compound; symmetry; system; expt.; theory; remark; result
scheelite-type BaMoO4; -; point defect Ru_Mo, 1 of 8 replaced; undoped BaMoO4 (scheelite, I41/a): optical gap = 4.5 eV (powder, ball-milled 5 h at 500 rpm, crystallite size 24 nm, UV-Vis absorption); HSE06; doubtful; calculated largest spacing between adjacent energy levels near the Fermi level 2.551 eV
Ta4SbS7; P-3m1; far pair; -; r²SCAN+D3(BJ); -; "electronic density of states near the Fermi level (within about 0.4 eV) 0.615 states/eV per atom; pairwise interaction energy ΔE_int (positive = repulsive) 0.160 eV"
SrNi3O4; Pm-3n; -; -; r2SCAN; -; electronic density of states near the Fermi level (within about 0.4 eV) 0.353 states/eV per atom
TiMo2Ga2; P4/mbm; (101)-oriented surface, 9.1 Å slab; -; PBEsol; doubtful: the cells may differ in a second way, such as a distortion that only some of them made, so their differences needn't come from the stated change; electronic density of states near the Fermi level (within about 0.2 eV) 0.676 states/eV per atom
H4MnAs3NS6; R3; point defect C_N, 1 of 4 replaced; -; PBE0; -; "net magnetic moment of the simulation cell (spin only) 19 μB; maximum atom-resolved spin moment 4.500 μB"
In5Ga2P4As3; Cm; -; -; r2SCAN; -; "lattice parameter along the a axis 7.179 Å; unit cell dimension b 4.145 Å; unit cell dimension c 23.93 Å"
Mg2GeO4; Fd-3m; Au substituting for Ge, 1 in 8; -; r²SCAN+D3(BJ); -; "net magnetic moment of the simulation cell (spin only) 3 μB; maximum atom-resolved spin moment 0.982 μB"
Y3NpH8; Pm-3m; -; -; PBEsol; not the ground state; atomic volume 11 Å³/atom
Cs2RuF2I2Br2; Fmmm; -; -; r2SCAN; -; ΔHf -1.6 eV per atom
MoN; P31c; Zn substituting for Mo (site 1 of 2), 1 in 24; -; LDA; doubtful: it includes the strain energy of another functional's geometry; substitutional energy 2.0 eV
La2AgAu3Sn4; P-4m2; point defect V_Sn (q = 0) (site 1 of 3), simulation box of 30 atoms; -; PBEsol; -; electronic density of states near the Fermi level (within about 0.4 eV) 0.391 states/eV per atom
Fe8Al2Si; C2/m; (001) surface, 15.8 Å film; -; r2SCAN; -; net magnetic moment μ 1.7 μB/atom
Zr2TiC3; I4/mmm; neutral H interstitial, 30-atom cell; -; r2SCAN; -; electronic density of states near the Fermi level (within about 0.4 eV) 0.154 states/eV per atom
Co2IrPtAl12; Pm; -; -; PET-OMat-S (machine-learned potential); -; atomic volume 15 Å³/atom
Ta6SbAs8P3; Cm; well-separated dopants; -; r²SCAN+SOC; -; electronic density of states near the Fermi level (within about 0.4 eV) 0.132 states/eV per atom
Ta4In; I4/m; (001)-oriented surface, 5.2 Å slab; -; r2SCAN; -; "nearest-neighbor distance averaged over all atoms 2.774 Å; geometric slab thickness excluding atomic radii 4.066 Å; separation of the closest pair of atoms 2.696 Å"
Sr3Pd3Si; P-1; neutral Pd vacancy (next to 3 Si), 28-atom cell; -; PBEsol; -; electronic density of states near the Fermi level (within about 0.4 eV) 0.506 states/eV per atom
W4MoGe5Si5; Cm; point defect V_Si (q = 0) (site 3 of 5), 30-atom simulation cell, with respect to the elemental phases; -; r2SCAN; -; formation enthalpy 2.1 eV
VHfTaC3; I4mm; (100)-oriented surface, 6.3 Å slab; -; PBEsol; -; calculated E_gap 0.0 eV
Ta4Rh3; P6/mmm; point defect V_Rh (q = 0), simulation box of 28 atoms; -; PBEsol; -; electronic density of states near the Fermi level (within about 0.4 eV) 0.797 states/eV per atom
Ag3InSn2; Cmcm; -; -; LDA; -; electronic density of states near the Fermi level (within about 0.4 eV) 0.342 states/eV per atom
Mg2In9Ga; P4/mmm; point defect Sn_In (site 1 of 4), 5.56% Sn-doped; -; r2SCAN; doubtful: the k-mesh, or the interpolation on it, may be too coarse; "lattice parameter along the a axis 4.600 Å; unit cell dimension c 13.83 Å; ⟨dNN⟩ (dopant site, 12-fold coordination) 3.274 Å; ΔV/V (per-atom volumes) 0.618 %"
TaWMo2; P4/mmm; point defect Ta_W (q = 0), simulation box of 32 atoms; -; r²SCAN+D3(BJ)-ATM; -; electronic density of states near the Fermi level (within about 0.4 eV) 0.460 states/eV per atom
In3Ga2As3Sb2; Imm2; (100)-oriented surface, 8.6 Å slab; -; HSE06; -; calculated E_gap 1.2 eV